Q: What does PBE give for AlB2 (space group P6/mmm)?
A: The density of states at the Fermi level is 0.125 states/eV per atom.

Q: What does WC give for WTiCN (space group P-3m1) (-0.75% biaxial strain in the (0001) plane)?
A: The density of states at the Fermi level is 0.707 states/eV per atom.

Task: estimate the LDA result for gray tin (Sn).
Answer: density of states at the Fermi level 0.078 states/eV per atom

Task: estimate the r2SCAN result for ordered Sn0.5Ge0.5 (space group I-4m2).
Answer: density of states at the Fermi level 0.403 states/eV per atom and mean Fermi velocity 13.04 10⁵ m/s

Q: What does r2SCAN+SOC give for PdCu3 (space group Pm-3m) (on the lattice of AuCu3) (remark: doubtful)?
A: The density of states at the Fermi level is 0.425 states/eV per atom and the mean Fermi velocity is 6.525 10⁵ m/s.

Q: What does PBE give for ordered Ta0.5Nb0.5N (space group P-6m2) (at 3 GPa)?
A: The density of states at the Fermi level is 0.189 states/eV per atom and the mean Fermi velocity is 4.448 10⁵ m/s.

Task: estimate the r2SCAN result for BaSnO2S (space group P4/mmm) (at 2.5 GPa).
Answer: density of states at the Fermi level 0.051 states/eV per atom

Q: What does vdW-DF-cx give for ZnSiPAs (space group R3m) (-3% biaxial strain in the (0001) plane, other dimensions held)?
A: The density of states at the Fermi level is 0.319 states/eV per atom, the mean Fermi velocity is 4.845 10⁵ m/s, the energy relative to the unstrained cell is 20.38 meV/atom and the mean in-plane stress, positive in tension is -5.550 GPa.

Task: estimate the PBE result for cubic perovskite SrNbO3 (space group Pm-3m) (-1.2% biaxial strain in the (001) plane) (remark: doubtful: the k-mesh, or the interpolation on it, may be too coarse).
Answer: density of states at the Fermi level 0.249 states/eV per atom

Q: What does PBE+D3(BJ) give for TiPtS2Se2 (space group P2/m) (on the lattice of SnPtS2Se2)?
A: The density of states at the Fermi level is 0.329 states/eV per atom.

Q: What does r2SCAN+SOC give for TiZrGe (space group Cmcm) (-1.2% biaxial strain in the (001) plane)?
A: The density of states at the Fermi level is 1.154 states/eV per atom.

Q: What does r2SCAN+rVV10+SOC give for PdPtGeSi (space group Pm) (at 5 GPa)?
A: The density of states at the Fermi level is 0.243 states/eV per atom.

Task: estimate the PBE result for Ga2NP (space group P3m1) (-3% biaxial strain in the (0001) plane).
Answer: density of states at the Fermi level 0.115 states/eV per atom, energy relative to the unstrained cell 20.67 meV/atom and mean in-plane stress, positive in tension -7.089 GPa

Q: What does r2SCAN give for PdPtCu6 (space group Fm-3m)?
A: The density of states at the Fermi level is 0.371 states/eV per atom.

Q: What does r2SCAN give for Pb2TaTiO6 (space group Fm-3m)?
A: The density of states at the Fermi level is 0.274 states/eV per atom.

Q: What does LDA give for TaPtS4 (space group P2/m)?
A: The density of states at the Fermi level is 0.631 states/eV per atom.

Q: What does r2SCAN+D3(BJ)-ATM give for NbMoS4 (space group P-6m2) (+3% biaxial strain in the (0001) plane)?
A: The density of states at the Fermi level is 0.496 states/eV per atom, the energy relative to the unstrained cell is 26.90 meV/atom and the mean in-plane stress, positive in tension is 7.196 GPa.

Task: estimate the PBEsol result for BaSrNb2O6 (space group P4/mmm) (-2.25% biaxial strain in the (001) plane).
Answer: density of states at the Fermi level 0.256 states/eV per atom and mean in-plane stress, positive in tension -9.863 GPa

Task: estimate the PBE result for Tl2TaNbS5O (space group Pmmm) (at 2 GPa) (remark: doubtful).
Answer: density of states at the Fermi level 0.212 states/eV per atom

Task: estimate the LAK result for AuHgPb8 (space group C222) (remark: doubtful).
Answer: density of states at the Fermi level 0.365 states/eV per atom

Task: estimate the r2SCAN+rVV10 result for NbSeTe (space group R3m) (on the lattice of MoSeTe).
Answer: density of states at the Fermi level 1.057 states/eV per atom and mean Fermi velocity 2.565 10⁵ m/s

Task: estimate the PBE result for Zn6PAs3 (space group R-3m).
Answer: density of states at the Fermi level 0.178 states/eV per atom

Q: What does PBE+SOC give for CoTe (space group P6_3/mmc) (-0.75% biaxial strain in the (0001) plane)?
A: The density of states at the Fermi level is 0.818 states/eV per atom.

Q: What does TPSS give for Mn2FePd (space group P4/mmm) (on the lattice of Mn2FeNi)?
A: The density of states at the Fermi level is 0.904 states/eV per atom, the mean Fermi velocity is 2.910 10⁵ m/s, the spin polarisation near the Fermi level is 22.75 % and the largest spin moment on one atom is 2.865 μB.

Task: estimate the LDA result for HfCo2 (space group Fd-3m).
Answer: density of states at the Fermi level 1.374 states/eV per atom and largest spin moment on one atom 0.000 μB

Q: What does PBE give for PdSi (space group F-43m)?
A: The density of states at the Fermi level is 0.438 states/eV per atom and the mean Fermi velocity is 9.852 10⁵ m/s.

Q: What does rVV10 give for Mn2PBr (space group P3m1)?
A: The density of states at the Fermi level is 0.494 states/eV per atom, the mean Fermi velocity is 1.891 10⁵ m/s, the spin polarisation near the Fermi level is -35.79 % and the largest spin moment on one atom is 3.385 μB.

Q: What does PBE give for CuZnSn2O6 (space group R3) (at 16 GPa)?
A: The density of states at the Fermi level is 0.458 states/eV per atom, the spin polarisation near the Fermi level is -100 % and the largest spin moment on one atom is 0.640 μB.

Task: estimate the LDA (VWN) result for Hf3CoNi2P3 (space group Amm2).
Answer: density of states at the Fermi level 0.572 states/eV per atom

Task: estimate the PBE result for Ru3Rh2Al5 (space group P4/mmm) (+2% biaxial strain in the (100) plane, other dimensions held) (remark: doubtful: the k-mesh, or the interpolation on it, may be too coarse).
Answer: density of states at the Fermi level 0.586 states/eV per atom

Q: What does PBEsol give for TaNiAl2 (space group I-4m2)?
A: The density of states at the Fermi level is 0.740 states/eV per atom and the mean Fermi velocity is 3.361 10⁵ m/s.

Q: What does r2SCAN give for HfN (space group P6_3/mmc) (-1% biaxial strain in the (0001) plane)?
A: The density of states at the Fermi level is 0.273 states/eV per atom.